Task: estimate the PET-OMat-S (machine-learned potential) result for Zr2RuRh (No. 225).
Answer: G_VRH 39.41 GPa, E_VRH 109.7 GPa, C11 214.8 GPa, C12 146.1 GPa, C44 43.20 GPa and Poisson's ratio (Voigt–Reuss–Hill average) 0.392

Q: What does PET-OMAD-S (machine-learned potential) give for tetragonal ZrO2 (under 20 GPa pressure)?
A: The G_VRH is 123.1 GPa, the E_VRH is 323.2 GPa, the C11 is 484.9 GPa, the C12 is 297.6 GPa, the C13 is 139.8 GPa and the C33 is 486.2 GPa.
As measured, ZrO2 (P42/nmc) at ambient pressure has a Young's modulus of 200 GPa (TZP ceramic). As measured, ZrO2 (baddeleyite, P21/c) at ambient pressure has a shear modulus of 97 GPa.